First-principles data

Calculations on calomel (HgCl) with HSE06@PBE yield a calculated minimum direct energy gap of 3.850 eV. With PBEsol+D3(BJ), we obtain for trigonal GaAlN2 (P3m1, No. 156) a calculated minimum direct energy gap of 2.859 eV. With LDA, we obtain for rhombohedral LaLuSc2O6 (R32, No. 155) (on the lattice of LaLuIn2O6) a calculated minimum direct energy gap of 3.376 eV. Calculations on LiNbO3-type ZnSnO3 (R3c, No. 161) (-1% uniaxial strain along [11-20]) with PBE0@PBE yield a calculated minimum direct energy gap of 3.808 eV. In the lab, unstrained ZnSnO3 (R3c) shows a band gap of 3.4 eV.